Computed values

LDA+U predicts that a Cu(Mg) center in lithium niobate-type MgTiO3 (1/8 substitution) has a net magnetic moment of the simulation cell (spin only) of 1 μ_B and a largest atomic spin magnetic moment of 0.670 μ_B. PBEsol gives Mn substituting for Si (site 2 of 3) in Ge13Si3 (space group Cm) (1 in 12) (remark: doubtful: the moment doesn't fit the electron count, so bands are partly filled on this k-mesh) a net magnetic moment of the simulation cell (spin only) of 3.183 μ_B and a largest atomic spin magnetic moment of 3.178 μ_B.